Calculated properties

[r²SCAN] wurtzite AlN with Li on 8.33% of the cation sites and Ti on 16.7% of the cation sites, stress-free, one quasi-random Al36Ti8Li4N48 cell, uniform polarization reversal through the layered hexagonal structure (remark: not checked against measurements): barrier height for polarization switching = 99.0 meV per formula unit, end-point energy difference of the switching path (final minus initial) at fixed dopant arrangement = -2.3 meV per formula unit, Ps along c (ΔP/2) = 128.7 μC/cm2
[GGA-PBEsol] HfO2:(Y,V) in the polar Pca2₁ phase, on 3.12% and 3.12% of cation sites respectively, zero external stress, one special quasi-random Hf30YVO64 cell, domain-wall-free switching with interchange of the spacer and polar layers (remark: not checked against measurements; another path to the same state is lower): barrier height for polarization switching = 70.2 meV per formula unit
[HSE06 on r2SCAN+rVV10 geometries] calcium-doped HfO2 in the polar Pca2_1 phase, Ca on 6.25% of cation sites with compensating V_O on 3.12% of O sites, (111) film under -2% biaxial strain, one quasirandom Hf30Ca2O62 supercell, lowest of the unconstrained polarization-reversal paths found, 32 f.u. reversed (remark: not checked against measurements): barrier height for polarization switching = 23.5 meV per formula unit
[HSE06 on r2SCAN+rVV10 geometries] magnesium-doped ZrO2 in the polar Pca2_1 phase, Mg on 6.25% of cation sites with compensating V_O on 3.12% of O sites, (001) film, +2% biaxial strain, Zr30Mg2O62 SQS cell, homogeneous polarization switching via Pbcm with O crossing the cation planes (remark: not checked against measurements; includes an atom's hop to another site): barrier height for polarization switching = 192.0 meV per formula unit
[DFT-LDA] wurtzite GaN with 4.17% Cr on the cation sublattice, zero external stress, single Ga46Cr2N48 SQS cell, lowest-lying free (unconstrained) switching path found, 48-f.u. cell (remark: not checked against measurements): barrier height for polarization switching = 113.4 meV per formula unit
[GGA-PBEsol] ZrO2:(Al,V) in the polar Pca2₁ phase, on 3.12% and 3.12% of cation sites respectively, zero external stress, one special quasi-random Zr30AlVO64 cell, domain-wall-free switching with interchange of the spacer and polar layers (remark: not checked against measurements): barrier height for polarization switching = 21.2 meV per formula unit, end-point energy difference of the switching path (final minus initial) at fixed dopant arrangement = -2.4 meV per formula unit, Ps along c (ΔP/2) = 46.9 μC/cm2
[GGA-PBEsol] HfO2 in the polar orthorhombic Pca2_1 structure with Se substituted on 3.12% of the anion sites, zero stress, Hf32O62Se2 supercell, homogeneous switching via Pbcm with O atoms crossing the cation planes (remark: not checked against measurements): barrier height for polarization switching = 107.5 meV per formula unit, end-point energy difference of the switching path (final minus initial) at fixed dopant arrangement = 0.2 meV per formula unit, Ps along c (ΔP/2) = 58.8 μC/cm2
[DFT-LDA] polar Pca2₁ phase of HfO2 with 6.25 cat.% Ti, (001) layer under equibiaxial strain of +2%, one Hf30Ti2O64 special quasi-random cell, domain-wall-free switching with interchange of spacer and polar sublayers (remark: not checked against measurements; probably an upper bound): barrier height for polarization switching = 14.1 meV per formula unit
[GGA-PBEsol] Zn and Hf co-doped wurtzite Al0.67Sc0.33N (2.08% and 2.08% of cation sites, respectively), fully relaxed, one Al30Sc16HfZnN48 SQS, uniform switching through the layered hexagonal (P6_3/mmc) structure (remark: not checked against measurements): barrier height for polarization switching = 44.8 meV per formula unit, end-point energy difference of the switching path (final minus initial) at fixed dopant arrangement = 6.0 meV per formula unit, Ps along c (ΔP/2) = 105.3 μC/cm2
[r²SCAN] HfO2:(La,Ta) in the polar Pca2₁ phase, on 6.25% and 6.25% of cation sites respectively, uniform switching through the tetragonal structure, (001) film, ε_biax = 0%, one quasirandom Hf28La2Ta2O64 cell (remark: not checked against measurements; the tetragonal structure is distorted): barrier height for polarization switching = 55.2 meV per formula unit, end-point energy difference of the switching path (final minus initial) at fixed dopant arrangement = -6.3 meV per formula unit, Ps along c (ΔP/2) = 49.4 μC/cm2
[HSE06 on r2SCAN+rVV10 geometries] polar orthorhombic (Pca21) ZrO2 with La on 6.25% of the cation sites and compensating vacancies on 1.56% of the O sites, (001) film at +1% biaxial strain, one quasi-random Zr30La2O63 cell, uniform polarization reversal through the tetragonal structure (remark: not checked against measurements; the tetragonal structure is distorted): barrier height for polarization switching = 37.6 meV per formula unit
[r2SCAN+rVV10] Mg and W co-doped wurtzite AlN (37.5% and 12.5% of cation sites, respectively), zero external stress, single Al24Mg18W6N48 SQS cell, lowest-lying free (unconstrained) switching path found, 48-f.u. cell (remark: not checked against measurements; a structure has almost no gap, so the k-mesh may be too coarse): barrier height for polarization switching = 38.4 meV per formula unit
[r²SCAN] wurtzite ZnO with 8.33% Ca on the cation sublattice, (0001) epitaxial film, biaxial strain of +2%, alloy modelled by one Zn44Ca4O48 SQS, spatially uniform P reversal passing through hexagonal BN-like layers (remark: not checked against measurements): barrier height for polarization switching = 133.3 meV per formula unit, end-point energy difference of the switching path (final minus initial) at fixed dopant arrangement = 0.0 meV per formula unit, Ps along c (ΔP/2) = 71.1 μC/cm2
[HSE06 on r2SCAN+rVV10 geometries] neodymium-doped ZrO2 in the polar Pca2_1 phase, Nd on 6.25% of cation sites with compensating V_O on 1.56% of O sites, (001) film, -2% biaxial strain, Zr30Nd2O63 SQS cell, homogeneous polarization switching via Pbcm with O crossing the cation planes (remark: not checked against measurements): barrier height for polarization switching = 140.7 meV per formula unit
[r2SCAN+rVV10] Be and Ge co-doped wurtzite GaN (12.5% and 12.5% of cation sites, respectively), zero external stress, single Ga36Be6Ge6N48 SQS cell, lowest-lying free (unconstrained) switching path found, 48-f.u. cell (remark: not checked against measurements): barrier height for polarization switching = 101.5 meV per formula unit
[r²SCAN] Zn and Si co-doped wurtzite GaN (8.33% and 8.33% of cation sites, respectively), (0001) film under -2% biaxial strain, one quasirandom Ga40Zn4Si4N48 supercell, lowest of the unconstrained polarization-reversal paths found, 48 f.u. reversed (remark: not checked against measurements): barrier height for polarization switching = 110.7 meV per formula unit
[HSE06 on r2SCAN+rVV10 geometries] HfO2 (orthorhombic, Pca21, polar) with 3.12% of the anions replaced by N and 3.12% by F, Hf32O60N2F2 cell at zero stress, most favorable ferroelectric switching path found without constraints in 32 formula units (remark: not checked against measurements): barrier height for polarization switching = 70.8 meV per formula unit
[r²SCAN] polar Pca2₁ phase of Hf0.25Zr0.75O2 with 6.25 cat.% Si, zero external stress, single Zr23Hf7Si2O64 SQS cell, lowest-lying free (unconstrained) switching path found, 32-f.u. cell (remark: not checked against measurements; a more distorted form of the stress-free polar phase is lower; the path passes a structure below both polar states): barrier height for polarization switching = 1.9 meV per formula unit
[r2SCAN+rVV10] wurtzite AlN with 33.3% Y on the cation sublattice, (0001) epitaxial film, biaxial strain of -2%, alloy modelled by one Al32Y16N48 SQS, spatially uniform P reversal passing through hexagonal BN-like layers (remark: not checked against measurements): barrier height for polarization switching = 441.5 meV per formula unit, end-point energy difference of the switching path (final minus initial) at fixed dopant arrangement = 2.8 meV per formula unit
[r2SCAN+rVV10] Hf0.5Zr0.5O2:(Mg,W) in the polar Pca2₁ phase, on 3.12% and 3.12% of cation sites respectively, zero external stress, single Hf15Zr15MgWO64 SQS cell, lowest-lying free (unconstrained) switching path found, 32-f.u. cell (remark: not checked against measurements): barrier height for polarization switching = 40.7 meV per formula unit
[r2SCAN+rVV10] scandium-doped Hf0.5Zr0.5O2 in the polar Pca2_1 phase, Sc on 12.5% of cation sites with compensating V_O on 3.12% of O sites, uniform switching through the tetragonal structure, (111) film, ε_biax = +2%, one quasirandom Hf14Zr14Sc4O62 cell (remark: not checked against measurements; the polar phase is strongly distorted): barrier height for polarization switching = 12.4 meV per formula unit, end-point energy difference of the switching path (final minus initial) at fixed dopant arrangement = 4.6 meV per formula unit, Ps along c (ΔP/2) = 34.8 μC/cm2, OOP spontaneous polarization = 19.7 μC/cm2
[r2SCAN+rVV10] Mg and Si co-doped wurtzite AlN (16.7% and 16.7% of cation sites, respectively), (0001) film under -2% biaxial strain, one quasirandom Al32Mg8Si8N48 supercell, lowest of the unconstrained polarization-reversal paths found, 48 f.u. reversed (remark: not checked against measurements): barrier height for polarization switching = 89.1 meV per formula unit
[HSE06 on r2SCAN+rVV10 geometries] yttrium-doped HfO2 in the polar Pca2_1 phase, Y on 6.25% of cation sites with compensating V_O on 1.56% of O sites, (001) layer under equibiaxial strain of -1%, one Hf30Y2O63 special quasi-random cell, domain-wall-free switching with interchange of spacer and polar sublayers (remark: not checked against measurements): barrier height for polarization switching = 62.8 meV per formula unit
[r2SCAN+rVV10] lanthanum-doped HfO2 in the polar Pca2_1 phase, La on 6.25% of cation sites with compensating V_O on 1.56% of O sites, (111) film, +3% biaxial strain, Hf30La2O63 SQS cell, homogeneous polarization switching via Pbcm with O crossing the cation planes (remark: not checked against measurements): barrier height for polarization switching = 168.4 meV per formula unit, end-point energy difference of the switching path (final minus initial) at fixed dopant arrangement = -0.4 meV per formula unit, Ps along c (ΔP/2) = 73.7 μC/cm2, OOP spontaneous polarization = 41.5 μC/cm2
[r²SCAN] polar orthorhombic (Pca21) Hf0.5Zr0.5O2, (101) film under -1% biaxial strain, one quasirandom Hf16Zr16O64 supercell, lowest of the unconstrained polarization-reversal paths found, 32 f.u. reversed (remark: not checked against measurements): barrier height for polarization switching = 56.9 meV per formula unit
[r²SCAN] Sr and Ti co-doped wurtzite AlN (4.17% and 4.17% of cation sites, respectively), zero external stress, single Al44Sr2Ti2N48 SQS cell, lowest-lying free (unconstrained) switching path found, 48-f.u. cell (remark: not checked against measurements): barrier height for polarization switching = 77.8 meV per formula unit
[HSE06 on r2SCAN+rVV10 geometries] polar orthorhombic (Pca21) Hf0.5Zr0.5O2 with Se on 1.56% of the anion sites, stress-free, one quasi-random Hf16Zr16O63Se cell, lowest unconstrained path found for polarization reversal in 32 formula units (remark: not checked against measurements): barrier height for polarization switching = 49.9 meV per formula unit
[r²SCAN] wurtzite Al0.75Sc0.25N with Hf on 4.17% of the cation sites and C on 4.17% of the anion sites, fully relaxed, one Al34Sc12Hf2C2N46 SQS, uniform switching through the layered hexagonal (P6_3/mmc) structure (remark: not checked against measurements): barrier height for polarization switching = 115.1 meV per formula unit, end-point energy difference of the switching path (final minus initial) at fixed dopant arrangement = 1.8 meV per formula unit, Ps along c (ΔP/2) = 110.8 μC/cm2
[r²SCAN] ferroelectric Pca21-phase ZrO2 with uncompensated V_O (1.56% of O sites), (001) film, in-plane strain -2% (biaxial), Zr32O63 cell, uniform P → −P path via the tetragonal structure (remark: not checked against measurements): barrier height for polarization switching = 42.2 meV per formula unit, end-point energy difference of the switching path (final minus initial) at fixed dopant arrangement = 0.1 meV per formula unit, Ps along c (ΔP/2) = 59.5 μC/cm2
[HSE06 on r2SCAN+rVV10 geometries] Ca and Zr co-doped wurtzite AlN (8.33% and 8.33% of cation sites, respectively), (0001) film under -1% biaxial strain, one quasirandom Al40Ca4Zr4N48 supercell, lowest of the unconstrained polarization-reversal paths found, 48 f.u. reversed (remark: not checked against measurements): barrier height for polarization switching = 70.5 meV per formula unit
[r²SCAN] wurtzite Al0.67Sc0.33N with Hf on 4.17% of the cation sites and C on 4.17% of the anion sites, zero external stress, single Al30Sc16Hf2C2N46 SQS cell, lowest-lying free (unconstrained) switching path found, 48-f.u. cell (remark: not checked against measurements): barrier height for polarization switching = 59.8 meV per formula unit
[GGA-PBEsol] polar orthorhombic (Pca21) ZrO2 with La on 6.25% of the cation sites and F on 3.12% of the anion sites, stress-free, one quasi-random Zr30La2O62F2 cell, uniform polarization reversal with the polar and spacer layers swapping roles (remark: not checked against measurements): barrier height for polarization switching = 45.8 meV per formula unit, end-point energy difference of the switching path (final minus initial) at fixed dopant arrangement = 30.4 meV per formula unit, Ps along c (ΔP/2) = 48.6 μC/cm2